Task: estimate the ωB97X-D3(BJ) result for gaseous Ti(SH)2⁺ (doublet, cation of: bis(sulfanyl)titanium).
Answer: distance from the titanium centre to a ligand sulfur atom 2.218 angstrom and S–Ti–S valence angle 116 degrees

Q: What does ωB97X-D3(BJ) give for gaseous Ti(SH) (name: (sulfanyl)titanium)?
A: The Ti-S internuclear distance is 2.340 angstrom.

Task: estimate the ωB97X-D3(BJ) result for gaseous Ti(SH)2⁻ (doublet, anion of: bis(sulfanyl)titanium) (remark: a ground state's spin is unsure).
Answer: distance from the titanium centre to a ligand sulfur atom 2.331 angstrom and S–Ti–S valence angle 167 degrees